First-principles data

| formula | case | method | remark | result |
|---|---|---|---|---|
| otherwise clean Si(001)-2×1 | band of the Ge-H stretch of GeH bonded to three Si (2 modes per cell) at the reacting site before the step H* + H* → H2(g) (at neighbouring atoms of two dimers in one row (Ge-H and Ge-H)), 2.4 nm² cell | rev-vdW-DF2 | - | harmonic vibrational frequency (intensity-weighted average) 1976 1/cm |
| SiO2(101) (α-cristobalite, 4.9 single silanols/nm²) | band of the Si-O stretch of OH bonded to Si (mixed with the motion of the slab's own bonds; one mode per cell) at the reacting site after the step O-H* + InMe3 → O-InMe2* + CH4, cell covering 1.6 square nanometres | rev-vdW-DF2 | such values missed their lab check in r2SCAN+rVV10; the product may have lower forms | band position (harmonic approximation) 894 1/cm |